First-principles data

Formula	System	Method	Remark	Arsenic-75 quadrupolar coupling constant CQ [MHz]	Electric field gradient asymmetry parameter
gallium monoarsenide	vacancy–oxygen defect pair (V(Ga)–O(As)), charge -1, spin 1/2, about Cs symmetry, nucleus: As with 4 Ga at 2.45 to 2.47 Å, 4.16 Å from the atom with the most spin, mean of 2 alike, the lower in isotropic coupling's size of 2 such	HSE06	rough, as it's sensitive to the k-mesh	9.18	0.26